Simulation summary

When an O vacancy with added N (charge +4; spin moment 1 μB; 0.4 Å into the amorphous Al2O3 from the interface; nearest its centre are N at 0.0 Å, O at 1.3 Å and O at 1.5 Å) in a stack of amorphous Al2O3 on amorphous InGaZnO4 is calculated with PBEsol on HSE06 geometries (remark: atoms' shifts narrowly missed their lab check; one small model of the interface; includes a wider rearrangement of the stack; an unsure alignment; atoms move off their sites; the passivant doesn't stay bonded at the defect), the defect-induced initial-state Al 2p core-level shift for one atom 2.8 Å from the defect center is 1.52 eV, the defect-induced initial-state O 1s core-level shift for one atom 3.1 Å from the defect center is 0.36 eV, the defect-induced initial-state In 3d core-level shift for one atom 3.2 Å from the defect center is 0.67 eV, the defect-induced initial-state Ga 2p core-level shift for one atom 3.3 Å from the defect center is 0.79 eV, the defect-induced initial-state O 1s core-level shift for one atom 3.3 Å from the defect center is 0.98 eV and the defect-induced initial-state In 3d core-level shift for one atom 3.5 Å from the defect center is 0.54 eV.

We ran PBEsol on r2SCAN geometries on interstitial O (1.1 Å outside the electrode's outer plane; nearest its centre are O at 0.0 Å, Al at 1.9 Å and Mo at 2.1 Å) in a stack of amorphous Al₂O₃ film with Mo(110) top and bottom electrodes and 6.2 × 10¹⁴ cm⁻² of extra oxygen (remark: atoms' shifts narrowly missed their lab check; one small model of the interface; the stack has a lower, rebuilt form) and found that its defect-induced initial-state Al 2p core-level shift for one atom 3.5 Å from the defect center is -0.19 eV, its defect-induced initial-state Mo 3d core-level shift for one atom 3.6 Å from the defect center is 0.02 eV and its defect-induced initial-state Al 2p binding-energy shift averaged over 2 atoms 3.7 Å from the defect center is -0.06 eV.

We ran PBEsol on r2SCAN geometries on interstitial O (1.2 Å outside the electrode's outer plane; nearest its centre are O at 0.0 Å, Al at 1.8 Å and Hf at 2.0 Å) in a stack of amorphous HfO2 between Ti3AlC(001) electrodes (remark: atoms' shifts narrowly missed their lab check; one small model of the interface; includes a wider rearrangement of the stack; the stack's own moments are left out) and found that its defect-induced initial-state Al 2p core-level shift for one atom 1.8 Å from the defect center is 0.43 eV, its defect-induced initial-state Hf 4f core-level shift for one atom 2.0 Å from the defect center is -0.02 eV, its defect-induced initial-state Ti 2p core-level shift for one atom 2.2 Å from the defect center is 0.35 eV, its defect-induced initial-state Ti 2p core-level shift for one atom 2.4 Å from the defect center is 0.28 eV, its defect-induced initial-state O 1s core-level shift for one atom 2.7 Å from the defect center is -0.07 eV and its defect-induced initial-state O 1s core-level shift for one atom 2.8 Å from the defect center is -0.14 eV.

When Sn on Ga's site with added H (charge +2; 0.6 Å into the amorphous InGa3Zn2O8 from the interface; nearest its centre are O at 0.9 Å, Sn at 1.3 Å and H at 1.3 Å) in a stack of amorphous InGa₃Zn₂O₈ capped with amorphous Al₂O₃ is calculated with PBEsol on HSE06 geometries (remark: atoms' shifts narrowly missed their lab check; one small model of the interface; includes a wider rearrangement of the stack; an unsure alignment), the defect-induced initial-state Al 2p core-level shift for one atom 3.1 Å from the defect center is 0.19 eV, the defect-induced initial-state O 1s core-level shift for one atom 3.2 Å from the defect center is 1.13 eV, the defect-induced initial-state O 1s core-level shift for one atom 3.3 Å from the defect center is 0.21 eV, the defect-induced initial-state O 1s core-level shift for one atom 3.5 Å from the defect center is 0.36 eV, the defect-induced initial-state Al 2p core-level shift for one atom 3.6 Å from the defect center is 0.38 eV and the defect-induced initial-state O 1s core-level shift for one atom 3.7 Å from the defect center is 0.20 eV.